First-principles data

Calculations on WVSTe3 (P3m1) with rVV10 yield a maximum atom-resolved spin moment of 0.875 μB.
With vdW-DF-C09, we obtain for a sheet of ZrSnSSe3 (+2.4% uniaxial strain along a shortest lattice vector) a calculated band gap of 0.00 eV.
Calculations on TiO2 (Fd-3m) (-1.5% equibiaxial strain in (110)) with PBE0 yield a calculated direct band gap of 5.702 eV. In experiments on unstrained TiO2 (anatase, I41/amd), the smallest direct gap is 3.5 eV.
With PET-OMat-S (machine-learned potential), we obtain for PrBC (I4mm) a lowest ω_opt(Γ) (< 0 if imaginary) of 149.8 cm^-1.
Calculations on InLiO (P4/mmm) (-1.5% biaxial strain in the (001) plane) with PBEsol yield a cell length a of 2.938 Å, a cell length c of 4.474 Å, a crystal density of 5.922 g cm⁻³, a ⟨dNN⟩ of 2.131 Å, a distance from indium to the closest atom in its first coordination shell of 2.237 Å and a longest In bond length in the first coordination shell of 2.237 Å.
With EAM (force field), we obtain for hexagonal close-packed Re (+3% equibiaxial strain in (11-20)) a total energy per atom referenced to zero strain of 53.69 meV atom⁻¹ and a mean in-plane normal stress in the tension-positive convention of 19.34 GPa.
With r2SCAN+rVV10, we obtain for H2CoO2 (P-3m1) (+1.6% biaxial strain in the (0001) plane, other dimensions held) a DOS spin polarization near EF of -100 %, a maximum atom-resolved spin moment of 2.709 μB, a total energy per atom referenced to zero strain of 2.358 meV atom⁻¹ and a mean in-plane normal stress in the tension-positive convention of 3.183 GPa.
Calculations on SnTiS4 (P-3m1) with AM05 (remark: doubtful: the gap is so narrow that the bands may be inverted) yield a hole effective mass (harmonic mean over directions) of 0.650 m0.
Calculations on tetragonal NaNbO3 (P4/mbm) (+2% equibiaxial strain in (110)) with PBEsol (remark: doubtful) yield an electron effective mass of 0.40 m0.
With r2SCAN, we obtain for HfZrSe4 (R-3m) a N(EF) of 0.181 states/eV per atom.
With PBEsol, we obtain for CdZn5As4 (P-42m) a calculated band gap of 0.00 eV.
With SevenNet-0 (machine-learned potential), we obtain for KSrLaTeO6 (F-43m) a lowest ω_opt(Γ) (< 0 if imaginary) of -262.8 cm^-1.
Calculations on Pt4GeSi (C2/m) with PET-OMat-S (machine-learned potential) yield a lowest ω_opt(Γ) (< 0 if imaginary) of 48.51 cm^-1.
Calculations on Hf3Mo2WC3N3 (P31m) (-2% equibiaxial strain in (0001)) with MACE-MPA-0 (machine-learned potential) yield a total energy per atom referenced to zero strain of 14.10 meV atom⁻¹ and a mean in-plane normal stress in the tension-positive convention of -10.46 GPa.
Calculations on Ag4MnNi3O8 (R-3m) with r2SCAN yield a maximum atom-resolved spin moment of 3.030 μB.
With HSE06@PBE, we obtain for In2Al2P3As (Amm2) (constrained to the Ga2Al2P3As lattice) a calculated direct band gap of 2.185 eV.